DFT results

When an ordered monolayer of the amine C4H11N (R-NH2 → RNH2*, R = butyl) on unmodified RuO₂ (110) surface (3.4 molecules per nm², 2 per cell) is calculated with rev-vdW-DF2 (remark: not checked against measurements; r2SCAN+rVV10's magnetism here may be an artefact; without spin, though the layer may be magnetic), the energy change per molecule on reaction of the gas with the uncoated surface (negative if energy is released) is -2.17 eV and the area-normalised energy of reaction between the uncoated substrate and the vapour (negative when exothermic) is -7.4 eV/nm².
We ran TASK on P substituting for C, plus added H, near the SiO₂/4H-SiC(112̄0) interface (2.1 Å into the 4H-SiC from interface 1) (remark: one site in one model; a metastable level in HSE06; its depth differs with its charge; the same calculation in HSE06 missed its lab check) and found that its E(+1/0) − E_V in terms of the 4H-SiC valence band edge is 0.33 eV.